1. Ge5Te6 (space group R-3m): r2SCAN+rVV10 net magnetization 0.00 Bohr magnetons per atom
2. (105)-oriented NdCo₂Ge₂ surface (space group I4/mmm): r²SCAN surface formation energy 1.35 J m-2
3. Zr₆Ru₇Ga₁₇ (space group Fm3̄m): r²SCAN theoretical density 8.56 g/cm³, cohesive energy 4.80 eV per atom, DOS(EF) 0.306 per eV per atom
4. Sr7MgAl16Si16O64 (space group P1), no spin: r²SCAN theoretical density 3.02 g/cm³, cohesive energy 6.39 eV per atom
5. lautite (CuAsS) (space group Pnma), (100) surface: RPBE RPBE adsorption energy of H 0.11 eV, E_ads of OH (RPBE) 1.13 eV, RPBE adsorption energy of H relative to that of OH -1.02 eV
6. Rb₃Y(BO₃)₂ (space group P3̄m1), neutral boron vacancy, under boron-rich conditions: r²SCAN defect formation enthalpy ΔHf 9.80 eV
7. ScGaO₃ (space group P6₃cm): r²SCAN O vacancy formation energy E_vac at the surface 3.94 eV
8. sulvanite-type Cu₃NbS₄: r2SCAN+rVV10 equilibrium crystal shape (ECS) elongation 1, flatness of the equilibrium crystal shape 1, Wulff-shape surface energy Σγ_hkl A_hkl/ΣA_hkl 0.684 J m-2, energy of formation of a 5 nm nanocrystal -0.581 eV per atom
9. MoMn₃Ni₁₂ (space group Im3̄m): r²SCAN V/N 11.3 Å³/atom
10. ordered MgTe₀.₇₅Se₀.₂₅ (space group Pmm2): HSE06 calculated smallest direct band-gap energy Eg,dir 2.95 eV, calculated band gap with SOC 2.73 eV
11. BiNi₂ScO₆ (space group R3): r²SCAN theoretical density 6.89 g/cm³, energy relative to competing phases 59 meV/atom, cohesive energy 5.03 eV per atom
12. (001)-oriented ScSnTe₃ surface (space group P2₁/m): r2SCAN+rVV10 work function φ 5.51 eV
13. Mg2HgTe3 (space group Imm2), (010) surface: r2SCAN+rVV10 surface formation energy 0.36 J m-2
14. Cr₇RuN₁₆ (space group P6̄m2): r²SCAN V/N 8.1 Å³/atom
15. bromellite (BeO): a search for surface states (r2SCAN) (remark: may differ on a face or cut of like energy) calculated intrusion of empty surface bands into the bulk gap 1.85 eV, calculated band gap narrowing due to occupied surface states 0.23 eV, calculated total in-gap energy width of surface states 2.09 eV
16. (011̄8)-oriented Fe₄RhGa₂ surface (space group R3̄m): r²SCAN work function φ 4.18 eV